Q: What does ωB97M-V/SMD//B3LYP-D4 give for the second transition state in the aqueous cleavage of the Ge-O bond of Ge(OH)3-OSiH3 (a cluster model of SiGe's oxide) by F⁻ (no further explicit waters, etchant at 1 mol/L, associative path; at this point: Ge-O breaks)?
A: The WBI of the Ge–O bond to the leaving group is 0.07, the central Ge atomic charge (IAO) is 1.82 e and the leaving O atom charge (IAO) is -1.12 e.

Task: estimate the ωB97M-V/SMD//B3LYP-D4 result for the third transition state for Ge–O bond cleavage in Ge(OGeH3)2(OH)-OGeH3 (GeO2 cluster model) by H3PO4 in water (3 further explicit waters, etchant at 1 mol/L, associative path; at this point: Ge-O breaks).
Answer: WBI of the Ge–O bond to the leaving group 0.15, central Ge atomic charge (IAO) 1.73 e and leaving O atom charge (IAO) -0.83 e

Q: What does ωB97M-V/SMD//B3LYP-D4 give for the first transition state in the aqueous cleavage of the Ge-O bond of Ge(OH)3-OSiH3 (a cluster model of SiGe's oxide) by F⁻ (2 further explicit waters, etchant at 1 mol/L, associative path; at this point: Ge-F forms)?
A: The WBI of the Ge–O bond to the leaving group is 0.68, the central Ge atomic charge (IAO) is 1.75 e, the leaving O atom charge (IAO) is -1.00 e and the Ge-F Wiberg bond order (forming bond) is 0.14.

Task: estimate the ωB97M-V/SMD//B3LYP-D4 result for the second reaction intermediate (IM2) in the aqueous-phase Ge–O scission of the GeO2 model cluster Ge(OH)3-OGe(OH)3 by H3PO4 (1 further explicit water, etchant at 1 mol/L, associative path; at this point: adduct).
Answer: WBI of the Ge–O bond to the leaving group 0.72, central Ge atomic charge (IAO) 1.75 e and leaving O atom charge (IAO) -0.94 e

Q: What does ωB97M-V/SMD//B3LYP-D4 give for the Ge(OH)3-OGe(OH)3 cluster model of GeO2 at the first transition state of germanium–oxygen bond scission by OH⁻ in water (2 further explicit waters, etchant at 1 mol/L, associative path; at this point: Ge-O forms and H transfer)?
A: The WBI of the Ge–O bond to the leaving group is 0.69, the central Ge atomic charge (IAO) is 1.71 e, the leaving O atom charge (IAO) is -0.97 e and the Ge-O Wiberg bond order (forming bond) is 0.37.

Task: estimate the ωB97M-V/SMD//B3LYP-D4 result for the second transition state in the aqueous cleavage of the Ge-O bond of Ge(GeH3)2(OH)-OGeH3 (a cluster model of germanium's native oxide) by H2O2 (keeping its O-O bond) (3 further explicit waters, etchant at 1 mol/L, associative path; at this point: H transfer).
Answer: WBI of the Ge–O bond to the leaving group 0.56, central Ge atomic charge (IAO) 0.89 e and leaving O atom charge (IAO) -0.94 e

Q: What does ωB97M-V/SMD//B3LYP-D4 give for the second transition state of water attack on the GeO model cluster Ge(OH)-OGeOH in aqueous solution (Ge–O cleavage pathway) (3 further explicit waters, in pure water, associative path; at this point: 3 H transfers)?
A: The WBI of the Ge–O bond to the leaving group is 0.61, the central Ge atomic charge (IAO) is 0.80 e and the leaving O atom charge (IAO) is -0.88 e.

Task: estimate the ωB97M-V/SMD//B3LYP-D4 result for the first intermediate in the aqueous cleavage of the Ge-O bond of Ge(GeH3)(OH)2-OGeH3 (a cluster model of germanium's native oxide) by HF (3 further explicit waters, etchant at 1 mol/L, associative path; at this point: adduct).
Answer: WBI of the Ge–O bond to the leaving group 0.71, central Ge atomic charge (IAO) 1.35 e, leaving O atom charge (IAO) -0.89 e and WBI of the newly formed Ge–F bond 0.51